First-principles data

With LAK on r²SCAN geometries, we obtain for an O atom (bonded to 1 In and 2 Ga; 3.05 Å from the defect) at interstitial H (charge +1; as a hydroxyl; nearest metals Ga at 2.3 Å, Zn at 2.5 Å, Zn at 2.7 Å, In at 2.8 Å and In at 3.5 Å) in amorphous InGaZnO4 quenched at 270 K/ps (remark: such values missed their lab check; a learned potential made the glass; includes a lasting rearrangement of the glass) a quadrupole coupling C_Q of ¹⁷O of 5.22 MHz.